OH-terminated amorphous Al₂O₃ (7.2 OH nm⁻²), reaction C3H7O* + H* → iPrOH at a full inhibitor layer of isopropanol (bound by iPrOH + OH* → C3H7O* + H2O; 3.6 per nm²), 1.11 nm² cell by r2SCAN+rVV10 (remark: one patch of a glass that a learned potential made; the slab has a lower form) -> H–O separation at the saddle point for the bond that forms 1.26 Å, dTS(O–H) of the bond cleaved in the reaction 1.21 Å, dTS(O–Al) of the bond cleaved in the reaction 1.83 Å, TS imaginary frequency (lower bound) 904 cm⁻¹, ZPE correction to Ea -0.07 eV
the Mo-terminated A15 Mo3Si(001) / 7 Cl atoms per nm² / Mo2Si-terminated A15 Mo3Si(001) junction, listed from the bottom up, close-packed rows parallel by PBEsol + Landauer transport (remark: the same calculation in r2SCAN missed its lab check on sharp joins of pure metals; an idealized interface; may not be converged; a lower structure may exist) -> specific resistance 2.23 fΩ m², mean electron reflectance 63.9 %, specific Landauer conductance (per unit area) 0.2871 ×10¹⁵ S/m²
Al6 supported on 4H-SiC(0001) with one H bonded to every surface Si atom, unreacted with the surface by rev-vdW-DF2 (remark: the same calculation in r2SCAN+rVV10 missed its lab check; a larger cell may hold a lower, longer shape) -> energy of the heaped or upright form less the flat-lying form -0.80 eV
otherwise H-passivated Si(001)-2×1 surface, reaction GeH2* → Ge* + H2(g) (elimination from an adsorbed fragment; the group's H leaves with one of its own H atoms) bridging the two atoms of one dimer (Si and Si), 2.36 nm² cell by r2SCAN+rVV10 (remark: not checked against measurements) -> ΔE to the non-interacting products (reaction energy) 1.00 eV
Cl⁺ fragment ion production via e⁻ + CFCl₂Br → CFClBr + Cl⁺ + 2e⁻ in the gas phase by PBE0-D3(BJ)//ωB97X-D3(BJ) -> thermodynamic threshold energy at 0 K 16.06 eV
tetragonal (P42/nmc) Hf₀.₅Zr₀.₅O₂ doped with 12.5 at.% Ti (cation basis), stress-free, one quasi-random Hf14Zr14Ti4O64 cell by HSE06 on r2SCAN+rVV10 geometries (remark: not checked against measurements; the tetragonal cell is distorted, and is tetragonal only on average) -> energy of the highest filled state with respect to the polar Pca2_1 phase's, with the anions as the alignment reference -0.11 eV, conduction band minimum relative to that of the polar Pca21 phase (aligned at the anions) 0.15 eV
zinc blende boron phosphide, Si interstitial (Siᵢ), neutral, 1e20 defects/cm³ by PBEsol (partly with r2SCAN force constants) + T-matrix and Boltzmann transport (remark: the same calculation in r2SCAN missed its lab check; from a small supercell, whose images affect the defect strongly) -> lattice thermal conductivity κL at 200 K 288 W/mK, lattice thermal conductivity κL at 400 K 129 W/mK, lattice thermal conductivity κL at 600 K 90.3 W/mK
α-cristobalite SiO₂(101) surface with 4.9 single silanol groups per nm², band of the bend of OH bonded to Si (mixed with the motion of the slab's own bonds; Si-O stretch of OH bonded to Si; the 3rd highest in wavenumber of 3 such; one mode per cell) at the reacting site after the step Mo(CO)6 → Mo(CO)5* + CO, 1.6 nm² cell by DFT (PBEsol) (remark: such values missed their lab check in r2SCAN+rVV10; the product may have lower forms; less sure, as it couples to atoms that were held) -> harmonic vibrational frequency 811 cm⁻¹
diamond (carbon), substitutional In atom (In_C), in its lowest form at each charge by hybrid DFT (HSE06) -> defect relaxation volume for q = 0 15.9 Å3, strain derivative of the formation energy in charge state 0 under tensile biaxial strain in the (001) plane -823 meV/%, rate of change of the formation energy with uniaxial-stress tensile strain along [110], q = 0, lowest value over orientations -447 meV/%, highest slope of formation energy vs. tensile strain among defect orientations, uniaxial stress along [110], charge 0 -368 meV/%
pristine ruthenium (0001) substrate, Cl atom (bonded to 3 Ru of the surface) of the adsorbed product of the step HfCl4 → HfCl3* + Cl*, coverage 0.99 per nm² by r2SCAN ΔSCF on r2SCAN+rVV10 geometries (remark: its lab check passed, but had no case like this; the product may have lower forms) -> Cl 2p3/2 binding energy (referenced to the Fermi level, calibrated to one measured line) 198.85 eV
gas-phase reaction Mo(PhEt)2 → Mo(PhEt) + PhEt, PhEt: ethylbenzene by ωB97M-V//PBE0-D3(BJ) (remark: not checked against measurements; unsure, as CCSD(T) disagrees) -> bond dissociation energy at 298 K (as an enthalpy) 341.3 kJ/mol, Gibbs free energy change of the reaction at 298 K and 1 bar 278 kJ/mol, Gibbs free energy change of the reaction at 500 K and 1 bar 234 kJ/mol, Gibbs free energy change of the reaction at 700 K and 1 bar 191 kJ/mol
polar orthorhombic HfO₂ containing Si on 3.12% of cation sites and uncompensated V_O on 3.12% of O sites, stress-free, one quasi-random Hf31SiO62 cell, uniform polarization reversal through the tetragonal structure by DFT (PBEsol) (remark: the same calculation in r2SCAN+rVV10 missed its lab check; the tetragonal structure is distorted; real films switch at far lower fields) -> intrinsic switching field from the maximum slope of the energy path, forward 19.3 MV/cm, intrinsic Ec from the steepest slope of the path (backward) 15.6 MV/cm
a 5-layer stack of BN in Ab Bc Ca Bc Ca stacking, sites lettered from the bottom, anions in capitals by r2SCAN+rVV10 (remark: not checked against measurements) -> interlayer binding energy per van der Waals gap 21.53 meV/Å²
Langmuir–Hinshelwood step acac(a) + N₂H₄(a) → Hacac(a) + NH₂NH(a) over Mo(321), Hacac: acetylacetone (enol), acac: acetylacetonate by optB88-vdW//rev-vdW-DF2 (remark: the same calculation in rev-vdW-DF2 missed its lab check) -> ΔE‡ from the separately adsorbed reactants 1.14 eV
wurtzite GaN alloyed with Y at 33.3% of the cation sites, (0001) film at -1% biaxial strain, one quasi-random Ga32Y16N48 cell, single domain by DFT (r2SCAN) (remark: the same calculation in r2SCAN+rVV10 missed its lab check) -> out-of-plane d33,f of a substrate-clamped film 6.88 pm/V
amorphous InGaZnO₄, Ga atom (bonded to 6 O at 1.94 to 2.18 Å), defect-free, quenched sample 7 by r2SCAN with semicore states (remark: such values missed their lab check; a learned potential made the glass) -> ⁷¹Ga NMR quadrupolar coupling parameter C_Q 13.8 MHz
wurtzite aluminum nitride, Al-site C (C_Al), charge -2, spin 1/2, about Cs symmetry, nucleus: N with 1 C at 1.53 Å and 3 Al at 1.88 to 1.95 Å, 1.53 Å from the atom with the most spin, mean of 2 alike by r2SCAN on HSE06 geometries (remark: this charge is never the stable one; in a test radical the isotropic part was over 25% off the all-electron value) -> isotropic hyperfine parameter A_iso of ¹⁴N 6.09 MHz, nitrogen-14 anisotropic hyperfine parameter (A∥ − a)/2 3.15 MHz
wurtzite GaN alloyed with B at 4.17% of the cation sites, stress-free, one quasi-random Ga46B2N48 cell, uniform polarization reversal through the layered hexagonal structure by DFT (r2SCAN) -> spontaneous polarisation along c, taken as half the switched charge 135.9 μC/cm²
zinc blende Si₀.₅Ge₀.₅, Si-site N (N_Si), an ordered alloy, charge 0, spin 1/2, about Td symmetry, nucleus: Ge with 4 Si at 2.40 to 2.41 Å, 8.05 Å from the atom with the most spin, mean of 12 alike by hybrid DFT (HSE06) (remark: rough, as it's sensitive to the k-mesh; the isotropic part lacks core polarization) -> ⁷³Ge Fermi contact hyperfine interaction -4.28 MHz, anisotropic ⁷³Ge hyperfine coupling constant b (A∥ = a + 2b) -0.10 MHz
erbium-doped tetragonal Hf₀.₅Zr₀.₅O₂ (space group P42/nmc) with Er on 6.25% of its cation sites and compensating vacancies on 1.56% of its O sites, clamped to the polar phase's (111) plane at +2% biaxial strain, in its own lowest orientation, one quasi-random Hf15Zr15Er2O63 cell by r2SCAN+rVV10 (remark: the tetragonal cell is distorted, and is tetragonal only on average) -> average effective coordination number of Er 7.3, average length of bonds to Er 2.313 Å, average effective coordination number of Hf 6.3, average length of bonds to Hf 2.126 Å, average effective coordination number of Zr 6.5, average length of bonds to Zr 2.150 Å
Lu-Cu compound LuCu₂ (space group Imma), r2SCAN structure, axes a < b < c by LAK -> areal ballistic conductance for transport normal to the (001) plane 0.557 ×10¹⁵ S/m², areal ballistic conductance for transport normal to the (100) plane 0.801 ×10¹⁵ S/m², areal ballistic conductance for transport normal to the (010) plane 0.562 ×10¹⁵ S/m², areal ballistic conductance for transport normal to the (110) plane 0.792 ×10¹⁵ S/m², areal ballistic conductance for transport normal to the (101) plane 0.745 ×10¹⁵ S/m², areal ballistic conductance for transport normal to the (011) plane 0.563 ×10¹⁵ S/m²
one Hf atom on a free-standing pristine TiS₂ monolayer with the octahedral 1T structure by r2SCAN+rVV10 (remark: this method missed its lab check) -> transition-state energy for penetration relative to the free atom -5.24 eV, energy change on moving one Hf atom from the bulk to the transition state for crossing the sheet 1.44 eV
clean (110) surface of tungsten, reaction Hf(MeCp)2Me(OMe) → Hf(MeCp)2(OMe)* + Me* (Hf(MeCp)2Me(OMe) = methoxo(methyl)bis(methylcyclopentadienyl)hafnium) at a full inhibitor layer of acetic acid (bound by AcOH → C2H3O2* + ½ H2; 7.4 per nm²), 1.48 nm² cell, gas at 10 Pa by transition-state theory on r2SCAN+rVV10 (remark: not checked against measurements; from a constrained structure, not a true saddle; with estimated vibrations) -> log10 of the frequency factor for reaction of the adsorbed molecule in s⁻¹ at 250 °C 9.7, decadic logarithm of the rate coefficient in s⁻¹ for reaction out of the adsorbed state at 250 °C -58.6
tetragonal (P42/nmc) HfO₂ co-doped with La on 6.25% and Si on 3.12% of the cation sites, with compensating vacancies on 1.56% of the O sites, stress-free, one quasi-random Hf29La2SiO63 cell by DFT (LDA) (remark: not checked against measurements; the tetragonal cell is distorted, and is tetragonal only on average; the cell is held, and may deform if free) -> one third of the trace of the optical dielectric tensor 5.09